compound; space group; method; onset of direct absorption at 1 per μm [eV]; calculated onset above band gap [eV]; onset of direct absorption at 10 per μm [eV]; direct absorption at 589 nm [per μm]; efficiency of an ideal solar cell 0.5 μm thick by direct absorption [%]
SrZnNiF6 (strontium zinc nickel fluoride); #163; r2SCAN+U shifted to the HSE06 gap; 6.54; 0.19; 8.24; 0.00; 0.0
Na3TlF6 (sodium thallium fluoride); #148; r2SCAN shifted to the HSE06 gap; 6.06; 0.47; 6.38; 0.00; 0.0
MnIn2Br4 (manganese indium bromide); #70; r2SCAN+U+rVV10 shifted to the HSE06 gap; 3.51; 0.13; 3.79; 0.00; 1.3
Rb3OsH7; Fmm2; r2SCAN shifted to the HSE06 gap; 4.21; 0.34; 4.93; 0.00; 0.0
I2Se2Sr3; #12; r2SCAN+rVV10 shifted to the HSE06 gap; 4.03; 0.41; 4.25; 0.00; 0.0
AgScF4 (silver scandium fluoride); #65; r2SCAN shifted to the HSE06 gap; 5.49; 0.89; 6.19; 0.00; 0.0
TlLaTiO4; P4/nmm; r2SCAN+rVV10 shifted to the HSE06 gap; 3.60; 0.04; 3.66; 0.00; 0.9
barium zincate; #63; r2SCAN shifted to the HSE06 gap; 3.95; 0.08; 4.92; 0.00; 0.1
Sr2P2S6; P21/c; r2SCAN shifted to the HSE06 gap; 4.45; 0.17; 4.64; 0.00; 0.0
GaHfF5; C2/c; r2SCAN shifted to the HSE06 gap; 5.27; 0.05; 5.51; 0.00; 0.0
Co2FePaO6 (cobalt iron protactinium oxide); #146; r2SCAN+U shifted to the HSE06 gap; 3.04; 0.01; 3.76; 0.00; 4.0
RbTlIBr; P4/mmm; r2SCAN+rVV10 shifted to the HSE06 gap; 3.43; 0.24; 4.06; 0.00; 1.7
Ga4O3(BO3)2; C2/m; r2SCAN shifted to the HSE06 gap; 5.76; 0.44; 6.89; 0.00; 0.0
Ba(NO2)2·H2O; P65; r2SCAN shifted to the HSE06 gap; 4.45; 0.08; 6.29; 0.00; 0.0
Ag3Br2F6P; #12; r2SCAN shifted to the HSE06 gap; 4.34; 1.14; 5.12; 0.00; 0.5
Ba2SnVO6 (barium tin vanadium oxide); #139; r2SCAN+U shifted to the HSE06 gap; 4.08; 1.28; 4.35; 0.00; 0.7